* H2PO4⁻-induced cleavage of the Sn-O bond in the Sn(CH3)(OH)2-OSn(OH)2CH3 cluster model of a tin-oxo resist, in aqueous solution, 3 further explicit waters, etchant at 1 mol/L, a path on which the metal first binds the new group: ωB97M-V/SMD//B3LYP-D4 (remark: this method missed its lab check; no saddle was found, so a constrained structure stands in for it; includes the metal's uptake of water; the metal may hold too few waters; forms with a further bridge, which can be much lower, were left out) electronic energy of the third transition state relative to the separated reactants (Sn-O forms and Sn-O breaks) -88.7 kJ/mol